Formula; Symmetry; Case; Method; Remark; Result
Ba2N2H; C2/c; -1% biaxial strain in the (001) plane; HSE06 hybrid DFT; -; density of states N(E) averaged over approximately E_F ± 0.2 eV 0.136 states/eV per atom
Mg3Sc3Rh2; P-62m, No. 189; -; HSE06 hybrid DFT; -; density of states N(E) averaged over approximately E_F ± 0.2 eV 0.489 states/eV per atom
LaPd4Cu; Cmmm, No. 65; -; r2SCAN-L; -; density of states N(E) averaged over approximately E_F ± 0.2 eV 0.444 states/eV per atom
Sr2AgAl; Amm2, No. 38; -; DFT-LDA; -; "density of states N(E) averaged over approximately E_F ± 0.2 eV 0.864 states/eV per atom; mean Fermi velocity ⟨v_F⟩ 3.678 10⁵ m/s"
InAl5; Pmmm, No. 47; -; AM05; doubtful; density of states N(E) averaged over approximately E_F ± 0.2 eV 0.386 states/eV per atom
Ti5WGa2; I4/mmm, No. 139; -; DFT (PBEsol); doubtful: the average over energy may be far from the value at the Fermi level itself, and can even change the other way; density of states N(E) averaged over approximately E_F ± 0.2 eV 1.159 states/eV per atom
Sr2CuZnO4; P4/mmm; +2% biaxial strain in the (001) plane, other dimensions held; r2SCAN+D4; -; "density of states N(E) averaged over approximately E_F ± 0.2 eV 0.090 states/eV per atom; elastic strain energy 8.742 meV atom⁻¹; mean in-plane normal stress in the tension-positive convention 4.244 GPa"
Mg3Y3IrSi2; P-62m, No. 189; -; r2SCAN meta-GGA; -; density of states N(E) averaged over approximately E_F ± 0.2 eV 0.448 states/eV per atom
MoRu2Ag; P4/mmm, No. 123; -; DFT-LDA; -; "density of states N(E) averaged over approximately E_F ± 0.2 eV 1.265 states/eV per atom; mean Fermi velocity ⟨v_F⟩ 3.804 10⁵ m/s"
Ti2AgNiAl2; P-6m2, No. 187; -; HSE03; -; density of states N(E) averaged over approximately E_F ± 0.2 eV 0.702 states/eV per atom
Pt4Cu; I4/mmm, No. 139; -; AM05; -; density of states N(E) averaged over approximately E_F ± 0.2 eV 1.518 states/eV per atom
titanium monoxide; P-6m2, No. 187; -; DFT (PBEsol); -; density of states N(E) averaged over approximately E_F ± 0.2 eV 0.035 states/eV per atom
CuSbS; Pmn21, No. 31; -; r2SCAN meta-GGA; -; "density of states N(E) averaged over approximately E_F ± 0.2 eV 0.342 states/eV per atom; Voigt–Reuss–Hill shear modulus 21.81 GPa; modulus of elasticity (Hill average) 59.86 GPa; Hill-averaged Poisson ratio 0.372; longitudinal wave velocity of the polycrystalline aggregate 4.187 km/s; polycrystalline transverse sound velocity 1.888 km/s"
TiV2Ga3; Cmmm, No. 65; +2.4% uniaxial strain along [010]; r2SCAN+SOC; -; "density of states N(E) averaged over approximately E_F ± 0.2 eV 0.488 states/eV per atom; elastic strain energy 2.790 meV atom⁻¹; uniaxial stress (+ tensile, − compressive) 2.732 GPa"
HfNb2Si6; C222, No. 21; -; r2SCAN meta-GGA; -; density of states N(E) averaged over approximately E_F ± 0.2 eV 0.215 states/eV per atom
Sc2HfZn; P4/mmm, No. 123; -; r2SCAN meta-GGA; -; "density of states N(E) averaged over approximately E_F ± 0.2 eV 0.912 states/eV per atom; mean Fermi velocity ⟨v_F⟩ 2.458 10⁵ m/s"
Pt2Cu3; R-3m, No. 166; -1.2% biaxial strain in the (0001) plane; r2SCAN meta-GGA; -; "density of states N(E) averaged over approximately E_F ± 0.2 eV 0.342 states/eV per atom; elastic strain energy 4.413 meV atom⁻¹; mean in-plane normal stress in the tension-positive convention -4.792 GPa"
AuBeAs; P63mc, No. 186; -; DFT (PBEsol); -; density of states N(E) averaged over approximately E_F ± 0.2 eV 0.083 states/eV per atom
NbHfCN; R3m, No. 160; -; r2SCAN meta-GGA; -; "density of states N(E) averaged over approximately E_F ± 0.2 eV 0.330 states/eV per atom; mean Fermi velocity ⟨v_F⟩ 6.674 10⁵ m/s"
RhCuAl2; Pmmm, No. 47; on the lattice of AgCuAl2; WC; -; "density of states N(E) averaged over approximately E_F ± 0.2 eV 0.344 states/eV per atom; mean Fermi velocity ⟨v_F⟩ 7.590 10⁵ m/s"
LaYAgCu; P4mm, No. 99; -; DFT-LDA; -; "density of states N(E) averaged over approximately E_F ± 0.2 eV 0.908 states/eV per atom; mean Fermi velocity ⟨v_F⟩ 3.744 10⁵ m/s"
Ni4Au; R-3m; -; DFT (PBEsol); -; "density of states N(E) averaged over approximately E_F ± 0.2 eV 1.537 states/eV per atom; spin polarization P close to the Fermi level -76.00 %; largest atomic spin magnetic moment 0.685 Bohr magnetons"
Lu2TiNbGe2; P-4m2, No. 115; -; DFT (PBEsol); -; density of states N(E) averaged over approximately E_F ± 0.2 eV 0.822 states/eV per atom
V2NbSi2; P4/mbm, No. 127; -; DFT-LDA; -; density of states N(E) averaged over approximately E_F ± 0.2 eV 0.855 states/eV per atom
CeIrPt; Imma, No. 74; -; r2SCAN meta-GGA; -; density of states N(E) averaged over approximately E_F ± 0.2 eV 1.481 states/eV per atom
Mo2RhCu; P4/mmm, No. 123; on the lattice of Mo2RhPt; DFT (PBEsol); -; "density of states N(E) averaged over approximately E_F ± 0.2 eV 1.069 states/eV per atom; mean Fermi velocity ⟨v_F⟩ 3.485 10⁵ m/s"
Hf2Bi; I4/mmm, No. 139; -; r2SCAN+rVV10; -; density of states N(E) averaged over approximately E_F ± 0.2 eV 0.778 states/eV per atom
TiNb2Ru; F-43m; at 9 GPa; N12; -; "density of states N(E) averaged over approximately E_F ± 0.2 eV 0.958 states/eV per atom; mean Fermi velocity ⟨v_F⟩ 4.375 10⁵ m/s"
Mo2W7; P-3m1, No. 164; -; r2SCAN meta-GGA; -; density of states N(E) averaged over approximately E_F ± 0.2 eV 0.438 states/eV per atom
SbTeO; I4/mmm, No. 139; -; r2SCAN meta-GGA; -; density of states N(E) averaged over approximately E_F ± 0.2 eV 0.151 states/eV per atom
Ti4PdInC2; P-6m2, No. 187; -; r2SCAN meta-GGA; -; density of states N(E) averaged over approximately E_F ± 0.2 eV 0.682 states/eV per atom
Zr4HfRu; P4/mmm; -; TM; -; density of states N(E) averaged over approximately E_F ± 0.2 eV 1.030 states/eV per atom